Simulation summary

We ran ωB97M-V/SMD//B3LYP-D4 with no outer waters on aqueous [B(HO2)2(OH)2]⁻ (tetrahedral, singlet, ligand bound by 2 O, protonated at O ×2; ligand, in any protonation state: peroxide) and found that its lowest Wiberg bond order from B to the ligand's O is 0.69, its highest Wiberg bond order from B to the ligand's O is 0.70, its lowest Wiberg index between boron and a hydroxo ligand is 0.80 and its greatest Wiberg bond index from B to a hydroxido ligand is 0.83.